DFT results

wurtzite gallium mononitride, Ru_Ga, N↑ − N↓ equivalent to 0 μB at q = +1 and 1 μB at q = 0
functional: HISS
remark: this method missed its lab check
E(+/0) - E_VBM: 2.59 eV
donor ionization energy (+/0): 1.47 eV

β-Si3N4(0001) with 6.0 NH2 and 6.0 NH per nm², reaction N-H* + Hf(OMe)4 → N-Hf(OMe)3* + MeOH (first ligand exchange), 1.50 nm² cell
functional: r²SCAN+rVV10
zero-point vibrational energy (ZPVE) correction to the barrier height, measured from the adsorbed state: -0.13 eV
zero-point energy correction to the transition-state energy relative to the separated reactants: -0.08 eV
ZPE shift of the initial-state adsorption energy (before reaction): 0.05 eV
ZPE(separated products) − ZPE(separated reactants): -0.04 eV

gas-phase ion-pair process e⁻ + C6F12O → (CF3)2CFCO⁺ + C2F5⁻ + e⁻, parent molecule: perfluoro(2-methyl-3-pentanone)
functional: r²SCAN-D4//ωB97X-D3(BJ)
remark: not checked against measurements
0 K thermochemical threshold energy: 9.94 eV

wurtzite AlN containing 16.7 at.% scandium relative to total cations, (0001) film, in-plane biaxial strain +2%, a single quasi-random Al40Sc8N48 configuration
functional: r²SCAN+rVV10
density ρ: 3.270 g/cm3
effective polar phonon frequency for E ⊥ c: 617 cm-1
effective polar-mode frequency along the c-axis: 517 cm-1